We ran SOGGA on CoRhAl (space group F-43m) (keeping the CoCuAl lattice) and found that its electronic DOS in a window of about ±0.2 eV centered on the Fermi energy is 0.757 states/eV per atom, its avg. Fermi velocity v<sub>F</sub> is 3.442 10⁵ m/s, its degree of spin polarisation around E<sub>F</sub> is -57.32 % and its maximum local spin moment is 1.569 μ_B.